[TASK] LiZrPtGa [F-43m]: strong-absorption onset (α = 10 μm⁻¹) = 2.421 eV, optical reflectivity at a wavelength of 589 nm = 42.95 %, n at 589 nm = 4.803, imaginary part of the refractive index at 589 nm = 0.001, n at 193 nm = 2.372, imaginary part of the refractive index at 193 nm = 3.134
[r²SCAN] AlIn4N5 [Cm], (001) biaxial strain, ε = -1.5%: longest In–neighbour distance in the first coordination sphere = 2.187 Å, perpendicular strain ε⊥ along the (001) normal = 1.570 %
[HSE06] Cd4Zn4Se7Te [Pmm2]: longest Te–neighbour distance in the first coordination sphere = 2.780 Å
[r²SCAN] YPdGa [P-62m], -0.8% biaxial strain in the (0001) plane: average in-plane stress (tensile positive) = -1.207 GPa
[r²SCAN] Zn3Mg3P4 [P-43m]: harmonic mean of the directional hole effective masses = 0.312 m_e
[HSE12s] Sr2Ba2SiGe [P-4m2] (remark: doubtful): me* = 1.02 m_e
[r²SCAN] GaNiHf [P-62m], (0001) biaxial strain, ε = +1.5%: DOS near EF (about ±0.2 eV) = 0.293 states/eV per atom, strain energy = 4.920 meV atom⁻¹, average in-plane stress (tensile positive) = 3.577 GPa
[GW (G0W0 from HSE06)] Mg2Zn6SeSTe6 [Cm]: theoretical direct band gap = 2.673 eV
[r²SCAN] Ni4Ta3 [I4/mmm], (110) biaxial strain, ε = -1.6%: cell length a = 3.137 Å, lattice constant c = 19.07 Å, D_calc = 13.77 g/cc, average nearest-neighbor distance = 2.534 Å, d_min(Ta–first shell) = 2.533 Å, longest Ta–neighbour distance in the first coordination sphere = 3.137 Å
[HSE06] Hf4Si2CO [P-3m1]: DOS near EF (about ±0.2 eV) = 0.237 states/eV per atom, isotropic shear modulus μ (Hill approximation) = 93.22 GPa, Young's modulus (Voigt–Reuss–Hill average) = 237.3 GPa, elastic constant C11 = 277.8 GPa, elastic constant C12 = 91.56 GPa, elastic constant C13 = 140.4 GPa
[N12] SnNi6Ca2C [R-3m]: DOS near EF (about ±0.2 eV) = 0.547 states/eV per atom
[PBEsol] Ru6CoNi3 [P4mm], on the lattice of Fe6CoNi3: magnetic moment = 0.08 μ_B/atom
[r2SCAN+D3(BJ)] AsSe2 [R-3m]: DOS near EF (about ±0.2 eV) = 0.513 states/eV per atom
[r²SCAN] VTiO4 [Pmc2_1]: max. atomic spin moment ms = 0.842 μ_B
[r²SCAN] LaFeS3 [Pnma]: magnetic moment = 0.63 μ_B/atom
[GLLB-SC] NiAs-type BaO [P63/mmc], at 4 GPa: me* = 0.53 m_e; vs experimental value: BaO (phase not stated) at ambient pressure: electron mass = 0.59 m_e (600 K, Hall mobility)
[r²SCAN] TiTaIrRu5 [Pmm2]: incompressibility = 290 GPa
[PBEsol] Cu4Ca3Sr [P3m1]: DOS near EF (about ±0.2 eV) = 0.543 states/eV per atom, isotropic shear modulus μ (Hill approximation) = 13.32 GPa, Young's modulus (Voigt–Reuss–Hill average) = 34.82 GPa, elastic constant C11 = 67.67 GPa, elastic constant C12 = 32.90 GPa, elastic constant C13 = 15.06 GPa
[r²SCAN] Al2SSe2 [Cc]: me* = 0.27 m_e
[PBEsol] Be2Si2P3As [C2]: volume = 17.1 Å³ per atom
[N12] Cd3S2Se [R3m]: formation energy from the elements = -0.54 eV per atom
[EV93] NbVO4 [Cmm2], uud state: magnetic moment = 0.11 μ_B/atom
[PBEsol] CuNiCoW [Pmmm]: transverse sound velocity vt of the polycrystalline aggregate = 1.893 km s⁻¹, θD from the mean sound velocity = 280.7 K
[r²SCAN] Mn3Ta4 [I4/mmm]: D_calc = 14.30 g/cc, average nearest-neighbor distance = 2.641 Å, cell length a = 3.068 Å, lattice constant c = 21.93 Å, average nearest-neighbor distance at the 8-coordinate Mn site = 2.646 Å
[AM05] Au2Nb3 [I4/mmm], +3% axial strain in the [001] direction: DOS near EF (about ±0.2 eV) = 0.723 states/eV per atom
[PET-OMat-S (machine-learned potential)] Ta2Ir5Co [Amm2], +0.5% biaxial strain in the (001) plane: volume = 14.8 Å³ per atom
[mBEEF] CaLaPO [R-3m]: theoretical direct band gap = 2.820 eV
[MACE-MPA-0 (machine-learned potential)] Ta2TiC [Cmmm]: softest optical mode frequency at q = 0 (negative if unstable) = 94.02 cm⁻¹
[PBEsol] MnFeGe2 [P4/mmm]: magnetic moment = 0.17 μ_B/atom
[r²SCAN] HfZnCu2S4 [I-4]: formation energy from the elements = -0.96 eV per atom
[PBEsol] CuMo2Al3 [P4/mmm], (001) biaxial strain, ε = +1%: theoretical band gap Eg = 0.00 eV
[r²SCAN] NiK2H4 [I4/mmm], at the lattice parameters of Rb2NiH4: average nearest-neighbor distance = 1.932 Å, average nearest-neighbor distance at the 8-coordinate K site = 2.933 Å